Task: estimate the LAK result for Zr$_{2}$AsO (space group R$\bar{3}$m, No. 166) (at a pressure of 7.5 GPa) (remark: doubtful: the average over energy may be far from the value at the Fermi level itself, and can even change the other way).
Answer: electronic density of states near the Fermi level (within about 0.2 eV) 0.517 states/eV per atom

Task: estimate the rev-vdW-DF2 result for Th$_{3}$Ge$_{2}$ (space group P4/mbm, No. 127) (-2.25% isotropic strain within the (001) plane).
Answer: electronic density of states near the Fermi level (within about 0.2 eV) 0.907 states/eV per atom

Q: What does rSCAN give for WGeSi (space group Fdd2)?
A: The electronic density of states near the Fermi level (within about 0.2 eV) is 0.376 states/eV per atom.

Task: estimate the AM05 result for PdNiAs (space group P$\bar{6}$2m, No. 189) (+3.6% uniaxial deformation along [11$\bar{2}$0]).
Answer: electronic density of states near the Fermi level (within about 0.2 eV) 0.645 states/eV per atom, strain energy 5.071 meV atom⁻¹ and uniaxial stress σ (positive in tension) 3.377 GPa

Task: estimate the DFT (PBEsol) result for Ti$_{3}$Ta$_{2}$Co$_{4}$Cu (space group P4mm, No. 99).
Answer: electronic density of states near the Fermi level (within about 0.2 eV) 1.141 states/eV per atom, near-E$_{F}$ spin polarization -3.52 % and largest single-site spin moment (m$_{max}$) 1.002 μB

Task: estimate the r2SCAN meta-GGA result for ThPt$_{2}$Ge$_{2}$ (space group P4/nmm, No. 129) (+2% biaxial (001) strain at constant perpendicular cell length).
Answer: electronic density of states near the Fermi level (within about 0.2 eV) 0.387 states/eV per atom, strain energy 14.88 meV atom⁻¹ and mean in-plane normal stress in the tension-positive convention 5.970 GPa

Task: estimate the DFT (PBEsol) result for β′-AgZn.
Answer: electronic density of states near the Fermi level (within about 0.2 eV) 0.243 states/eV per atom and ⟨v$_{F}$⟩ 14.66 10⁵ m/s

Q: What does r2SCAN meta-GGA give for rutile niobium dioxide?
A: The electronic density of states near the Fermi level (within about 0.2 eV) is 0.472 states/eV per atom.

Q: What does vdW-DF-cx give for Ca$_{2}$Sn$_{2}$Se$_{3}$Te$_{3}$ (space group Cm, No. 8)?
A: The electronic density of states near the Fermi level (within about 0.2 eV) is 0.195 states/eV per atom.

Task: estimate the r²SCAN+rVV10 result for Co$_{3}$Ni$_{2}$ (space group C2/m, No. 12).
Answer: electronic density of states near the Fermi level (within about 0.2 eV) 0.759 states/eV per atom, near-E$_{F}$ spin polarization -64.54 % and largest single-site spin moment (m$_{max}$) 1.899 μB

Q: What does DFT (PBEsol) give for cesium-I?
A: The electronic density of states near the Fermi level (within about 0.2 eV) is 1.282 states/eV per atom and the ⟨v$_{F}$⟩ is 5.325 10⁵ m/s.

Q: What does DFT (PBE) give for NbWMo$_{2}$ (space group Cmm2, No. 35) (under uniaxial strain of +3% in the [100] direction, other dimensions fixed)?
A: The electronic density of states near the Fermi level (within about 0.2 eV) is 0.510 states/eV per atom, the ⟨v$_{F}$⟩ is 6.609 10⁵ m/s, the strain energy is 18.97 meV atom⁻¹ and the uniaxial stress σ (positive in tension) is 11.71 GPa.